Simulation summary

Formula; Space group; System; Method; Remark; Defect formation enthalpy ΔH_f [eV]
ordered Ge0.75Si0.25O2; P2, No. 3; neutral Si-on-Ge antisite defect (site 3 of 3), 24 atoms per supercell, pure elements as reference; GGA-PBE; doubtful: it includes the strain energy of another functional's geometry; -3.12
ZrTi2N3; P-3m1, No. 164; neutral interstitial H, 24 atoms per supercell, pure elements as reference; r²SCAN; doubtful: it includes the strain energy of another functional's geometry; 1.78
B2 IrAl; Pm-3m, No. 221; neutral interstitial H, 32-atom supercell, Al-rich conditions; MACE-MPA-0 (machine-learned potential); -; 1.16
MgCd2ZnO4; Pm, No. 6; neutral O vacancy (next to 3 Cd and 1 Mg), 32 atoms per supercell, pure elements as reference; SevenNet-0 (machine-learned potential); -; 3.25
BiSbSeTe2; P1; neutral Te-on-Bi antisite (next to 1 Se and 5 Te), 30-atom cell, from the pure elements; DFT-LDA; doubtful: it includes the strain energy of another functional's geometry; 1.00
CsScBr2Cl; Cmmm; neutral Cs vacancy, under +2.25% of biaxial strain in the (110) plane, 30-atom cell, from the pure elements; GGA-PBEsol; -; 1.25
baddeleyite-type hafnium(IV) oxide; -; neutral O vacancy (3-fold site), 24-atom supercell, Hf-rich conditions; GGA-PBEsol; doubtful: it includes the strain energy of another functional's geometry; 1.26
LiRh2Si2; P4/mbm, No. 127; neutral Si vacancy, 30 atoms per supercell, pure elements as reference; GGA-PBEsol; doubtful: it includes the strain energy of another functional's geometry; 1.52
Cs4HgCdTe2; R-3m, No. 166; neutral Te vacancy, 32-atom supercell under -2% (0001) biaxial strain ({111} of the parent cubic lattice), pure-element chemical potentials; GGA-PBE; -; 2.97
SnSi4C5; R3m; neutral Cu interstitial, 40-atom cell, from the pure elements; SevenNet-l3i5 (machine-learned potential); -; 3.09
SnGe3Si2N8; C2, No. 5; neutral Ge-on-Si antisite defect, 28 atoms per supercell, pure elements as reference; GGA-PBEsol; -; 2.46
Mg2GeSiO6; R3, No. 146; neutral Mg-on-Ge antisite defect, 40 atoms per supercell, pure elements as reference; revPBE; doubtful: it includes the strain energy of another functional's geometry; 2.11
ordered GaP0.25As0.75; Amm2, No. 38; neutral Ga vacancy (next to 4 As), 32 atoms per supercell, pure elements as reference; GGA-PBEsol; -; 3.02
gamma-MoC; P-6m2; neutral Mo vacancy, 36-atom cell, Mo-rich; PET-OMAD-S (machine-learned potential); -; 5.24
ordered Al0.5Ga0.5N; P-4m2, No. 115; neutral Al vacancy, 32 atoms per supercell, pure elements as reference; r²SCAN; doubtful: the cell, or its vacuum, may be too small for this result; 8.91
ordered CdTe0.5Se0.5; P-4m2, No. 115; neutral Se vacancy, 32 atoms per supercell, pure elements as reference; r²SCAN; -; 2.97
trigermanium tetranitride; P31c, No. 159; neutral N self-interstitial, 28-atom supercell, N-rich conditions; PBEsol+D3(BJ); doubtful: it includes the strain energy of another functional's geometry; 3.91
TiZr3SSe7; P3m1, No. 156; neutral Se vacancy (site 3 of 7), 36 atoms per supercell, pure elements as reference; PBE+D3(BJ); -; 3.11
Pt2HgSe3; P-3m1; neutral Se vacancy, 36-atom cell, from the pure elements; MACE-MPA-0 (machine-learned potential); -; 2.12
MgZnSiO4; Imma; neutral Zn vacancy, 28-atom cell, from the pure elements; SevenNet-0 (machine-learned potential); -; 4.27
In2GaAlP4; P-42m, No. 111; neutral interstitial O, 32 atoms per supercell, pure elements as reference; GGA-PBE; -; -2.11
In4AlGaP4As2; P2; neutral Ga-on-In antisite (site 1 of 2), 24-atom cell, from the pure elements; PET-OMat-S (machine-learned potential); -; -0.24
ordered Ge0.25Si0.75O2; C2, No. 5; neutral Si vacancy (site 2 of 2), 24 atoms per supercell, pure elements as reference; GGA-PBEsol; doubtful: it includes the strain energy of another functional's geometry; 14.47
tungsten mononitride; P6_3/mmc, No. 194; neutral N self-interstitial, 32-atom supercell, N-rich conditions; PET-OMAD-S (machine-learned potential); -; 4.64
BiSbTe3; -; neutral Te vacancy (next to 2 Bi and 1 Sb) in a sheet, 20-atom cell, from the pure elements; SCAN; doubtful: it includes the strain energy of another functional's geometry; 1.23
PbGe3Te4; Cm, No. 8; neutral Pb-on-Te antisite defect (site 2 of 3), 24 atoms per supercell, pure elements as reference; AM05; doubtful: it includes the strain energy of another functional's geometry; 1.62
Zr4CN3; R-3m; neutral C vacancy, 32-atom cell, from the pure elements; DFT-LDA; doubtful: it includes the strain energy of another functional's geometry; 1.75
ordered Ge0.4Si0.6; Cm, No. 8; neutral interstitial Li, 30-atom supercell, Si-rich conditions; rSCAN; doubtful: it includes the strain energy of another functional's geometry; 0.44
cubic YSn3; -; neutral Sn self-interstitial, 32-atom supercell, Y-rich conditions; revTPSS; doubtful: it includes the strain energy of another functional's geometry; 3.62
Ga3AsSb2; P3m1, No. 156; neutral Ga vacancy (next to 4 Sb), 24 atoms per supercell, pure elements as reference; LAK; doubtful: it includes the strain energy of another functional's geometry; 2.58
TiSiC2; R3m, No. 160; neutral Ti vacancy, 28 atoms per supercell, pure elements as reference; GGA-PBEsol; -; 7.73
W2Mo; P-3m1, No. 164; neutral Mo-on-W antisite defect, 27-atom supercell, Mo-rich conditions; PET-OMAD-S (machine-learned potential); -; -0.01